Computed values

MgO(s) (Fm-3m), etch reaction MgO(s) + 2 HCl(g) + DME(g) → MgCl2(DME)(g) + H2O(g) (DME = 1,2-dimethoxyethane) / RPBE//r²SCAN+rVV10 (remark: only r2SCAN+rVV10 has a lab check's verdict) / energy of the overall reaction per atom removed -0.64 eV
β-ZrF4(100) with one added ZrF4 unit, reaction Zr* + 4 F* + CH3CN(g) → ZrF4(CH3CN)(g) at the added Zr atom (originally bonded to 6 F), 1.54 nm² slab cell / ωB97M-V//r²SCAN+rVV10 (remark: not checked against measurements) / energy of the overall reaction per atom removed 1.25 eV